h-BN, B vacancy next to an O dopant on a N site, at the measured lattice, charge 0, spin 1, about C2v symmetry, nucleus: B with 3 N at 1.44 to 1.45 Å, 3.7 Å from the atom with the most spin, mean of 2 alike, the lower in isotropic coupling's size of 2 such | DFT-HSE06 | boron-11 quadrupole coupling constant (QCC) 3.70 MHz | EFG asymmetry (V_xx − V_yy)/V_zz 0.01 | integrated spin magnetization in the atom's Voronoi volume 0.007 electrons | s contribution to the site's PAW-sphere spin magnetisation 0.002 electrons | p-projected spin magnetization within the atom's PAW sphere 0.005 electrons